Computed values

scandium indium gallium nitride (Sc2In2GaN5) (Immm, #71), (010) surface plane, 4.6 Å film / optB88-vdW (remark: doubtful: it includes the strain energy of another functional's geometry) / γ_surf: 1.00 J/m2
A15 V3Sb / DFT (PBEsol) / average DOS within approximately ±0.4 eV of the Fermi level: 0.852 states/eV per atom
La-Ir-Cu compound La4Ir3Cu (Pmm2, #25), neutral lanthanum on the iridium site (site 1 of 3), 32-atom cell, from the pure elements / DFT (r2SCAN) / defect formation energy: 1.49 eV
Ca-Pt compound Ca4Pt3 (R-3m, #166), neutral vacancy on the platinum sublattice (site 2 of 2), 28-atom cell / DFT (r2SCAN) / average DOS within approximately ±0.4 eV of the Fermi level: 0.401 states/eV per atom